{"compound": "a shorted capacitor of wurtzite Al0.67Sc0.33N (0001) between Pt(111) electrodes", "system": "8 cation planes thick, ordered alloy with zigzag chains of the rarer cation, fcc Pt strained to fit the film, abrupt single-domain model, with Nb in place of the metal of the electrode's first plane at its top interface, polarized toward the top interface, planes counted from the interface that the polarization points away from", "method": "r2SCAN+rVV10", "remark": "not checked against measurements; an electrode reconstructed", "density of states at the Fermi level in cation plane 7 [per eV per cation]": 0.0071, "density of states at the Fermi level in cation plane 8 [per eV per cation]": 0.025}
{"compound": "dissociation HCOOH* → HCOO* + H* on the Mo(110) surface precovered with 1.1 toluene molecules per nm²", "system": "slab cell with a surface area of 1.75 nm²", "method": "RPBE//rev-vdW-DF2", "remark": "not checked against measurements", "reaction energy (each species adsorbed separately) [eV]": -1.14}
{"compound": "isolated Sn(ads) at step B (triangular microfacet) of Hf(0001)", "method": "PBEsol", "remark": "the same calculation in r2SCAN+rVV10 missed its lab check on barriers", "hopping barrier on the upper terrace [eV]": 0.231, "hopping barrier along the step's foot [eV]": 0.272, "barrier for descending the step by a hop, from its upper edge [eV]": 0.947, "Ehrlich-Schwoebel barrier by a hop (descent saddle less terrace saddle) [eV]": 0.768, "barrier for descending the step by exchange, from its upper edge [eV]": 0.145, "Ehrlich-Schwoebel barrier by exchange (descent saddle less terrace saddle) [eV]": -0.034}
{"compound": "Ge–Ge bond cleavage by water in the Ge cluster model GeH₂(GeH₃)-GeH₃ in the aqueous phase", "system": "+6 explicit H2O, pure H2O, direct, no adduct, not the lowest path found", "method": "ωB97M-V/SMD//B3LYP-D4", "remark": "this method missed its lab check; ωB97M-V's barriers for Ge and SiGe are far above those from measured etch rates", "Gibbs energy barrier at 25 °C (largest rise from the reactants or any minimum reached first) [kJ/mol]": 165.1}
{"compound": "Bi-site Sb in free-standing BiOCl single layer", "method": "HSE06", "most stable charge with Fermi level in mid gap [e]": 0.00, "highest stable charge [e]": 2, "lowest stable charge [e]": 0.00}
{"compound": "CHCCHCC(ads) → CHCCCC(ads) + H(ads) on RuAl(110) with mixed Al/Ru termination", "method": "optB88-vdW//rev-vdW-DF2", "remark": "not checked against measurements", "reaction energy (each species adsorbed separately) [eV]": 0.73}
{"compound": "OH-terminated amorphous Ta₂O₅ (4.7 OH nm⁻²)", "system": "etch step *Ta + *OH + HI(g) → *Ta-I + H2O(g) (HI turning OH into H2O), one Ta whose initial Ta–O distances are 1.86, 1.90, 1.93, 1.97, 2.16, 2.17 Å, in a 1.27 nm² cell", "method": "HSE06-D3(BJ)//r2SCAN+rVV10", "remark": "not checked against measurements; a higher saddle may lie on the way; one patch of a glass that a learned potential made; the saddle covers only a later part of the step; the saddle covers only part of the step; the surface is metastable, as it has a lower form", "reverse barrier (from the adsorbed products) [eV]": 0.06}
{"compound": "one N atom on suspended monolayer hexagonal BN with a 21.8° tilt boundary composed of pentagon and heptagon rings that has B–B bonds", "system": "deposited from below, landing site, relaxed defect's faces inequivalent (one called upper)", "method": "RPBE-D3(0) on r2SCAN+rVV10 geometries", "net spin moment [μB]": 1}
{"compound": "m-HfO₂", "system": "(W_Hf–Sc_Hf) defect complex, charge +2, spin 1/2, about C1 symmetry, nucleus: O with 2 Hf at 2.14 to 2.25 Å and 1 Sc at 2.18 Å, with the most spin", "method": "r2SCAN on HSE06 geometries", "remark": "in a test radical the isotropic part was over 25% off the all-electron value", "isotropic ¹⁷O hyperfine coupling a [MHz]": -83.3, "axial ¹⁷O hyperfine coupling b (A∥ = a + 2b) [MHz]": -106}
{"compound": "TaN", "space_group": "P-6m2", "system": "Sb migration by the vacancy mechanism, on Ta's site, paired with a vacancy of Ta", "method": "RPBE on r2SCAN geometries", "remark": "not checked against measurements; activation energies built on it missed their lab check", "migration barrier (within the (001) plane) [eV]": 3.61, "upper bound on the migration barrier (in all three dimensions) [eV]": 4.04, "top of the highest hop in which the guest moves (above the lowest guest-vacancy pair) [eV]": 1.61}
{"compound": "amorphous In-Ga-Zn-O (In:Ga:Zn = 2:1:3)", "system": "In atom (with a share of the trapped electrons; neighbours O at 2.17, 2.31, 2.37 and 2.47 Å; nearest metal Zn at 3.21 Å; 1.79 Å from the defect) at an O vacancy with one H 2.6 Å away (charge -1; as H on metal; the missing O was bonded to 3 In and 1 Zn; the metals nearest to the vacant site are In at 1.8 Å, Zn at 2.3 Å, In at 2.3 Å, In at 2.6 Å and Zn at 2.8 Å)", "method": "r2SCAN", "remark": "a learned potential made the glass; it may ionize in a larger cell; metals trap two of the electrons, and in HSE06 such forms are almost never as stable as charge +1", "gain of s electrons in the atom's sphere (relative to the same atom without the defect)": 0.21}
{"compound": "bare (001)-oriented monoclinic ZrO₂ surface", "system": "ordered monolayer of the amine C10H6F17N (R-NH2 → RNH2*, R = 1H,1H,2H,2H-perfluorodecyl), areal density 2.48 nm⁻², 2-molecule supercell", "method": "optB88-vdW on rev-vdW-DF2 geometries", "remark": "this kind of calculation missed its lab check; such changes were mostly too negative; the surface may rebuild to a lower form; includes a rearrangement of the surface", "change in work function on coating (the step in the vacuum level, with no band bending) [eV]": -0.79}